DFT results

* monoclinic Sr6Sb2AsBr3 (C2/m): LDA (remark: doubtful: it includes the strain energy of another functional's geometry) ΔH_mix relative to Sr2SbBr (R-3m) and Sr2AsBr (R-3m) 3.798 meV/atom